Computed values

| formula | symmetry | theory | surface energy per unit area [J/m2] |
|---|---|---|---|
| CaLaCrTiO6(001) surface | P2_1 | r2SCAN+U | 1.3 |
| Sn2OF5(100) surface | C2/m | r2SCAN+rVV10 | 0.5 |